Computed values

ZrTiPt2Pd4 (#123) by TM → 589 nm reflectivity 64.12 %, optical constant n at 589 nm 5.095, 589 nm extinction coefficient 4.433, optical constant n at 193 nm 1.130, 193 nm extinction coefficient 1.980
L12-ordered Cu3Ag by DFT-PBEsol → enthalpy of formation 0.1 eV/atom
Cu2ZnPbS2Se2 (P1) by DFT (r2SCAN) → enthalpy of formation -0.4 eV/atom
calcium metavanadate (#12) by DFT-PBEsol (remark: doubtful) → average electron effective mass 4.81 mₑ
Ni2Al (Pnma) by SG4 → theoretical electronic band gap 0.0 eV
TaCoSi (#131) by PET-OMat-S (machine-learned potential) → volume per atom 15 Å³ per atom
GaAlSe2 (#187), -2% (0001) biaxial strain by HSE06+D3 → theoretical electronic band gap 2.1 eV
PbAg2SnS4 (#74) by DFT-PBEsol → enthalpy of formation -0.3 eV/atom